First-principles data

With r2SCAN on HSE06 geometries, we obtain for the Al-vacancy pair (Al_Hf–V_O) in hafnium oxide (HfO2) (Pca21) (charge 0, spin 1/2, on the O site with 4 Hf at a mean 2.18 Å, about C1 symmetry, nucleus: O with 3 Hf at 2.04 to 2.15 Å, 5.09 Å from the atom with the most spin) (remark: the electron may be partly the host's own) a quadrupole coupling eQVzz/h of ¹⁷O of 1.97 MHz and a net spin on the atom (in its Voronoi cell) of 0.013 electrons. With r2SCAN on HSE06 geometries, we obtain for the Ca-La pair (Ca_Al–La_Al) in sapphire (alumina) (charge 0, spin 1/2, about C1 symmetry, nucleus: O with 4 Al at 1.84 to 1.98 Å, 2.74 Å from the atom with the most spin) a quadrupole coupling eQVzz/h of ¹⁷O of 2.13 MHz and a net spin on the atom (in its Voronoi cell) of 0.023 electrons.